Simulation summary

We ran DFT (r2SCAN) on trigonal Nb2MgBa3O9 (#164) and found that its absolute value of the nuclear quadrupole coupling constant of niobium is 7.04 MHz and its Nb NQR frequency ν_NQR (highest line) is 1.17 MHz. When monoclinic InSbSe4 (#10) is calculated with r2SCAN+rVV10, the elastic constant C44 is 35.3 GPa, the elastic constant C55 is 8.4 GPa, the elastic constant C66 is 9.8 GPa, the elastic constant C15 is -0.2 GPa, the elastic constant C25 is 2.5 GPa and the elastic constant C35 is -2.0 GPa. We ran DFT (r2SCAN) on Ta3NiB7 (Cmcm) and found that its ε_1 at 633 nm is 1.7 and its optical dielectric constant (imaginary part, 633 nm) is 26. We ran r2SCAN+rVV10 on In3Ga2Bi2 (C2/m) and found that its shear elastic modulus is 6.3 GPa, its tensile modulus is 18.0 GPa, its Poisson's coefficient ν is 0.42, its density is 7.79 g cm⁻³, its bulk modulus is 35.5 GPa and its universal elastic anisotropy (A_U) is 3.3. When Ba5MgAg2 (I4/mcm) is calculated with DFT (r2SCAN), the d ln M/d ln V is -0.12 and the bulk modulus is 16.1 GPa. We ran r2SCAN+U on Sr2AcUO6 (P21/c) and found that its electron effective mass m* is 2.50 mₑ. When hexagonal RbCdCO3F (#188) is calculated with DFT (r2SCAN), the computed volume deformation potential of the minimum direct band gap is -1.34 eV and the bulk modulus is 48.3 GPa. When monoclinic YPb2LiTe4 (#10) is calculated with r2SCAN+rVV10 shifted to the HSE06 gap, the computed absorption threshold measured from the band-gap energy is 0.53 eV, the threshold energy for direct absorption of 10 per micrometer is 2.34 eV, the direct-transition absorption coefficient α(589 nm) is 3.2 per μm and the ideal PCE at 0.5 μm absorber thickness (direct transitions only) is 19.3 %. We ran DFT (r2SCAN) on tetragonal Al5PdLa (#123) and found that its number of electrons in occupied 5d states per La atom is 3.0, its occupied La 5d band center relative to the Fermi level is -2.65 eV, its number of electrons in occupied 4f states per La atom is 0.2, its occupied La 4f band center relative to the Fermi level is -1.53 eV, its number of electrons in occupied 4d states per Pd atom is 9.3 and its occupied Pd 4d band center relative to the Fermi level is -4.69 eV. When rhombohedral FeAcPb2O6 (#146) is calculated with r2SCAN+U, the in-plane electron effective mass m*_ab is 0.94 mₑ and the electron effective mass along c is 1.1 mₑ. We ran DFT (r2SCAN) on monoclinic VHfAgO5 (#15) and found that its formation energy from the elements is -2.55 eV atom⁻¹. When Sr2AgAu4Si3 (P-4m2) is calculated with DFT (r2SCAN), the formation energy from the elements is -0.48 eV atom⁻¹.